Simulation summary

According to HSE06 hybrid DFT, a Ta interstitial in silicon (charge +1, spin 1, about C3v symmetry, nucleus: Si with 4 Si at 2.34 to 2.35 Å, 4.54 Å from the atom with the most spin, mean of 6 alike) (remark: the ground state is unsure; sensitive to the k-mesh) has a spin density integrated over the atom's Voronoi cell of 0.005 electrons, a net s-electron spin within the atom's projector augmented-wave sphere of 0.001 electrons and an integrated d spin density inside the atomic PAW sphere of 0.001 electrons.